Simulation summary

At the MACE-MPA-0 (machine-learned potential) level, Ba2PSbO6 (#225) shows a lowest optical phonon frequency at Γ (imaginary shown as negative) of -191.4 cm-1. According to GFN1-xTB (tight binding), ordered Sn0.125Si0.875 (#6) (-1.5% biaxial strain in the (001) plane) has a strain energy per atom of 3.982 meV per atom and a half-trace of the in-plane stress tensor (compression negative) of -1.867 GPa. Experimentally, unstrained SiO2 (α-quartz, P3121) has an electronic permittivity of 2.4. According to PBEsol, stishovite (SiO2) (P42/mnm) (+1.2% uniaxial strain along [110]) has a lowest optical phonon frequency at Γ (imaginary shown as negative) of 218.3 cm-1 and a mean high-frequency relative permittivity of 3.492. According to PET-OMat-S (machine-learned potential), MnAuNiIn (#215) has a G_VRH of 17.59 GPa, an E_VRH of 50.04 GPa, a largest normal-mode wavenumber at the simulation cell's Brillouin-zone center of 233.2 cm-1 and an energy per atom referenced to the F-43m atomic arrangement of 2.450 meV per atom. According to PBEsol, PdNi (#164) has a unit-cell parameter a of 2.645 Å, a lattice parameter c of 8.406 Å, a ρ_calc of 10.77 g/cm³ and a mean NN distance of 2.500 Å. At the PBEsol level, ordered Ga0.5Al0.5P0.25As0.75 (#115) (+1% biaxial strain in the (001) plane) shows a harmonic mean of the directional hole effective masses of 0.205 m0, a strain energy per atom of 1.569 meV per atom and a half-trace of the in-plane stress tensor (compression negative) of 1.123 GPa. At the PBE level, Mn3Fe3Sn2 (#187) shows a N(E) within ~0.2 eV of E_F of 0.895 states/eV per atom, a spin polarisation of the electronic states near the Fermi level of 5.76 % and a largest on-site spin moment of 2.042 Bohr magnetons. At the r2SCAN+D3(BJ) level, Bi3SbSe3Te3 (Cm) (+3% biaxial strain in the (001) plane) shows a calculated band gap of 0.71 eV. At the PBE level, a freestanding sheet of indium monoselenide shows a calculated band gap of 1.39 eV. At the LDA level, ordered GaP0.4As0.6 (#119) (-1.6% biaxial strain in the (001) plane) shows a unit-cell parameter a of 3.846 Å, a lattice parameter c of 27.97 Å, a ρ_calc of 5.099 g/cm³, a mean NN distance of 2.366 Å, a shortest P–neighbor distance in the first coordination shell of 2.343 Å and a distance from phosphorus to the furthest atom in its first coordination sphere of 2.343 Å. As measured, Si0.5Ge0.5 (alloy, amorphous) has an optical gap of 1.43 eV (film, hydrogenated a-Si,Ge:H, about 50 at.% Ge, magnetron sputtered, Tauc plot). According to PBE0, ordered Si0.5Ge0.5 (#44) has a calculated band gap of 1.68 eV. According to PBEsol, AgCu7O4 (#10) has a calculated lowest direct bandgap of 0.569 eV. At the HSE06@PBE level, ordered In0.5Ga0.5Se (#156) (-1.5% uniaxial strain along [11-20]) shows a calculated band gap of 1.08 eV. According to LDA, K3InCl6 (#225) (at 3 GPa) has a m_e* of 0.43 m0. According to AM05, NbAl5 (#182) (+0.8% uniaxial strain along [0001]) has a strain energy per atom of 0.389 meV per atom and a uniaxial stress σ (positive in tension) of 1.171 GPa. At the PBE level, TiMo3Ge8 (#6) (-3% uniaxial strain along [100], other dimensions held) shows a N(E) within ~0.4 eV of E_F of 0.359 states/eV per atom.